First-principles data

| Compound | Symmetry | System | Method | Remark | Result |
|---|---|---|---|---|---|
| AuCl<sub>6</sub>Cu<sub>2</sub> | #15 | - | r2SCAN+U+rVV10 | - | quadrupole coupling size (Au) 39.4 MHz; highest NQR line (Au) 19.9 MHz |
| CrNi<sub>2</sub>Pt | #119 | - | DFT-r2SCAN | - | field gradient Vzz (Pt) -0.85 ×10²¹ V/m²; field gradient's asymmetry (Pt) 0.03 |
| FePd<sub>3</sub>Pt<sub>2</sub> | #11 | - | r2SCAN + SOC | - | magnetic anisotropy constant 1.41 MJ/m³; magnetic anisotropy energy 0.78 meV per magnetic atom; magnetic anisotropy field 5.4 T; magnetic hardness parameter 2.02; bound on the energy product 87 kJ/m³ |
| Au<sub>2</sub>Pd<sub>6</sub>Zr | #136 | - | DFT-r2SCAN | - | quadrupole coupling size (Au) 146 MHz; highest NQR line (Au) 72.9 MHz |
| AgAuLaSi<sub>2</sub> | #119 | 197Au Mössbauer effect | DFT-r2SCAN | - | quadrupole splitting (Au) -1.20 mm/s; field gradient Vzz (Au) -11.3 ×10²¹ V/m²; field gradient's asymmetry (Au) 0.00 |
| Zn(0001)/single-layer arsenene junction | - | - | r2SCAN+rVV10 | - | change of vacuum level on adding the sheet -0.006 eV |
| BaCu3O4 | Cmmm | Cu 2p core level, reference: copper, in space group 225 | DFT-r2SCAN | Divalent Cu's line probably comes out about 2 eV too low, so even the shift's sign may be wrong | binding energy from the valence band top 931.56 eV; binding energy shift -1.14 eV; screening part of the shift -1.28 eV |
| AuF<sub>6</sub>Ti | #2 | - | r2SCAN+U+rVV10 | - | field gradient Vzz (Au) -26.7 ×10²¹ V/m²; field gradient's asymmetry (Au) 0.10; quadrupole coupling size (Au) 353 MHz; highest NQR line (Au) 177 MHz |
| NiAu | P4/nmm | 197Au Mössbauer spectrum | DFT-r2SCAN | - | quadrupole splitting (Au) 0.25 mm/s; field gradient Vzz (Au) 2.33 ×10²¹ V/m²; field gradient's asymmetry (Au) 0.00 |
| SrZnSi | P63/mmc | - | r2SCAN + SOC | The undoped crystal's own electrons and holes change the coefficient by 10 μV/K or more up to 10²⁰ per cm³ at 300 K, up to 10²⁰ at 600 K and up to 10²¹ at 900 K, and the second set's often at heavier doping and lower temperature too. Those values, of which some even have their sign reversed, hang on the overlap, and on giving electrons and holes the same relaxation time. r2SCAN can close a real gap. HSE06 gives these bands no gap | undoped Seebeck coefficient (a, 300 K) -4 μV/K; undoped Seebeck coefficient (a, 600 K) -2 μV/K; undoped Seebeck coefficient (a, 900 K) 4 μV/K; undoped Seebeck coefficient (c, 300 K) -46 μV/K |
| romarchite (OSn) | - | complex formed by F incorporated on the O sublattice and H at an interstitial site | DFT-HSE06 | - | binding energy (positive if they attract) (Fermi level at mid-gap) 0.06 eV; binding energy (positive if they attract) (Fermi level at the conduction band's bottom) 0.71 eV; binding energy (positive if they attract) (between neutral defects) 0.71 eV |
| CrRu<sub>6</sub>V<sub>5</sub> | #65 | - | r2SCAN + SOC | - | magnetic anisotropy constant 0.054 MJ/m³; magnetic anisotropy energy 0.0090 meV per magnetic atom; magnetic anisotropy field 0.31 T; magnetic hardness parameter 0.60; bound on the energy product 37 kJ/m³ |
| Ba2(BO3)Br | P-3m1 | Pr on Ba's site, site 2d at 1/3 2/3 0.07 | r2SCAN with HSE06 band edges | further charges may be stable; 4f levels left out | transition level below conduction band (+1/0) 0.73 eV |
| Hf2TiNi4Sb4 | I-42m | - | GW (G₀W₀@r2SCAN) | - | computed band gap 0.8 eV |
| epsilon-VO(PO4) | Cc | - | DFT-r2SCAN | - | rms displacement at 298 K (V, a) 0.070 Å; rms displacement at 298 K (V, b) 0.078 Å; rms displacement at 298 K (V, c) 0.072 Å; rms displacement at 298 K (P, a) 0.066 Å; rms displacement at 298 K (P, b) 0.069 Å; rms displacement at 298 K (P, c) 0.067 Å |
| CGa<sub>2</sub>Ti<sub>6</sub> | #225 | - | DFT-r2SCAN | elastically unstable | elastic constant (C44) 88.5 GPa |
| amorphous In<sub>0.1429</sub>Ga<sub>0.1429</sub>Zn<sub>0.1429</sub>O<sub>0.5714</sub> | - | Mo incorporated on the In site | DFT-HSE06 | this method failed its lab check; a learned potential made the glass; often metastable | standard deviation over sites of the transition level above valence band (+2/+1) 0.46 eV; standard deviation over sites of the transition level above valence band (+1/0) 0.29 eV; standard deviation over sites of the transition level above valence band (+2/0) 0.31 eV |
| IrMnRuSn | #216 | - | r2SCAN + SOC | - | orbital moments (spins along [1 −1 1], Mn) 0.040 μB; orbital moments (spins along [1 −1 1], Ir) -0.001 μB; orbital moments (spins along [110], Mn) 0.040 μB; orbital moments (spins along [110], Ir) 0.013 μB |
| Ag<sub>2</sub>CdO<sub>4</sub> | #88 | O interstitial, in equilibrium with the host's decomposition products | r2SCAN with HSE06 band edges | - | formation energy with Fermi level at valence band top (charge +1) 0.86 eV |
| AgAsO<sub>3</sub> | #12 | - | GW (G₀W₀@r2SCAN) | - | computed band gap 2.6 eV |
| TiNi3Pt4 | I4/mmm | - | DFT-r2SCAN | - | field gradient Vzz (Pt) 10.6 ×10²¹ V/m²; field gradient's asymmetry (Pt) 0.24 |
| Pr3RuCl3 | Pnma | - | r2SCAN+rVV10 | - | plasma frequency 1.33 eV; rms Fermi velocity 2.44 ×10⁵ m/s; resistivity times mean free path 73.8 ×10⁻¹⁶ Ω m²; lowest plasma frequency 0.58 eV; highest plasma frequency 2.14 eV; resistivity times mean free path along best axis 29.5 ×10⁻¹⁶ Ω m² |
| IrMg<sub>3</sub> | #62 | - | DFT-r2SCAN | - | field gradient Vzz (Ir) -5.51 ×10²¹ V/m²; field gradient's asymmetry (Ir) 0.66; quadrupole coupling size (Ir) 109 MHz; highest NQR line (Ir) 58.1 MHz |
| Sr2BiIrO6 | P21/c | 193Ir Mössbauer spectrum | DFT-r2SCAN | - | quadrupole splitting (Ir) 3.09 mm/s; field gradient Vzz (Ir) 19.4 ×10²¹ V/m²; field gradient's asymmetry (Ir) 0.46 |
| CaMg<sub>5</sub>Y<sub>2</sub> | #139 | - | DFT-r2SCAN | - | universal anisotropy index 6.1 |
| O<sub>5</sub>V<sub>2</sub> | #9 | Mo incorporated on the vanadium sublattice, Wyckoff 4a (0.2, 0.27, 0.71), at the chemical potential limit that most favors the defect | r2SCAN with HSE06 band edges | further charges may be stable | formation energy with Fermi level in mid gap -0.88 eV |
| GeO2 | I-4m2 | at 300 K | DFT-r2SCAN | - | median speed (heat carriers along the best direction) 2.5 km/s |
| Li(110) in contact with ZrC(110) | - | - | r2SCAN+rVV10 | - | work of separation 2.03 J/m²; work of adhesion (at most twice the metal's surface energy) 1.10 J/m²; contact angle 0 degrees |
| Ba<sub>6</sub>InN | #12 | - | r2SCAN+rVV10 | - | quadrupole coupling size (N) 0.420 MHz; highest NQR line (N) 0.332 MHz |
| Ca<sub>4</sub>NiO<sub>6</sub> | #167 | valence-band holes | HSE06 + SOC | The holes are so heavy that they may hop rather than move in bands, which the calculation assumes | highest power factor over relaxation time (300 K) 14 ×10¹⁰ W/(m K² s); highest power factor over relaxation time (600 K) 18 ×10¹⁰ W/(m K² s); highest power factor over relaxation time (900 K) 18 ×10¹⁰ W/(m K² s) |
| AuCl<sub>6</sub>GaRb<sub>2</sub> | #1 | - | r2SCAN+rVV10 | - | field gradient Vzz (Au) -40.3 ×10²¹ V/m²; field gradient's asymmetry (Au) 0.05; quadrupole coupling size (Au) 534 MHz; highest NQR line (Au) 267 MHz |
| CaSr<sub>4</sub>Te<sub>5</sub> | #139 | - | r2SCAN+rVV10 and r2SCAN | - | hole polaron mass 0.86 m_e |